Calculated properties

Q: What does PBE+D3(BJ) give for a nanosheet of CuAlAsI [R3m, No. 160] (1 layer thick) (remark: doubtful)?
A: The workfunction is 4.26 eV.

Task: estimate the PBE result for the point defect W(Ta) in a sheet of Ta2PdS6 (x_W = 25%).
Answer: workfunction 5.19 eV